LAK with a full core hole on r2SCAN geometries run on amorphous InGaZnO4, O atom (of a hydroxyl; neighbours Ga at 1.96 Å (which has 5 O), Zn at 2.12 Å (4 O), In at 2.40 Å (5 O); H at 0.996 Å; 1.0 Å from the defect) at interstitial H (charge +1; as a hydroxyl; nearest metals Ga at 2.5 Å, Zn at 2.6 Å, Zn at 2.7 Å, In at 2.7 Å and Zn at 3.1 Å) (remark: such values missed their lab check; a learned potential made the glass) finished: O K-edge NEXAFS onset shift referenced to the same atom without the defect = 2.25 eV, centre-of-gravity shift of the O K-edge absorption spectrum with respect to the same atom in the defect-free cell = 0.77 eV
r²SCAN run on Ir (space group Fm-3m), free-standing 1.11 nm thick (111) film, 5 atomic layers, with 7.8 H atoms/nm² adsorbed in an ordered layer on the top face finished: adsorbate height h_H measured from the film's topmost atom = 1.59 Å, minimum distance between adsorbed H and its nearest Ir neighbor = 1.59 Å
r2SCAN+rVV10//rev-vdW-DF2 run on reaction between an adsorbed hydrogen atom and adsorbed Ru(CH3CH(CH2)CH3)Cl3 yielding surface-bound RuCl3 and CH3CH(CH3)CH3 on the aluminum-terminated RuAl(100) surface (remark: this method puts whole depositions too far uphill; a bond is so stretched that an adsorbate may be little more than its pieces) finished: energy of reaction with all species adsorbed separately = 0.32 eV
RPBE//rev-vdW-DF2 run on Al(CH3)3F* → Al(CH3)2F* + CH3* on Mo(321) (remark: this method puts whole depositions too far uphill; a bond is so stretched that an adsorbate may be little more than its pieces) finished: energy of reaction with all species adsorbed separately = -1.25 eV
r2SCAN+rVV10 run on SiOCH, modeled as methylated amorphous SiO2 with 2.8 Si-CH3 and 1.4 OH per nm², bis(cyclopentadienyl)ruthenium adsorbed, supercell area of 1.45 nm² (remark: one patch of a glass that a learned potential made; the slab may have a lower form) finished: change in surface dipole moment per simulation cell upon adsorption (positive when its positive end faces outward) = 0.13 e Å, ZPE correction to the adsorption energy = 0.04 eV, entropy change upon adsorption within the harmonic approximation, T = 250 °C, p = 1 bar = -164 J/(mol K)
LC-ωPBE-D3(BJ)/SMD//B3LYP-D4 run on In-N bond oxidation in an aqueous medium with H2O2 as the oxidizing agent (InN represented by an InCl2(H2O)-NH2 cluster), reactants plus 3 explicit H2O, etchant conc. 1 M, multistep oxidative route (remark: this method missed its lab check; the metal has fewer neighbors than in many solids, so may react far more easily than its film; the metal may hold too few waters; ωB97M-V's barriers on metals are below measured ones) finished: largest free energy barrier at 25 °C measured from the reactants or any preceding minimum = 164.3 kJ mol⁻¹, log10 of the pseudo-first-order Eyring rate constant per bond in s⁻¹ at 25 °C and 1 mol/L etchant = -16.0
ωB97X-D3(BJ) run on the transition state of the gas-phase protolysis SiCl4 + H2O → SiCl3OH + HCl, singlet path finished: abs(ν_imag) = 490 cm⁻¹, Σq_Hirshfeld (atoms of reactant 1) = -0.22 e
rev-vdW-DF2 run on WO2Cl(ads) → WOCl(ads) + O(ads) on Si-terminated tetragonal WSi2(112) (remark: this method puts whole depositions too far uphill; the surface itself rearranges) finished: energy of reaction with all species adsorbed separately = 0.05 eV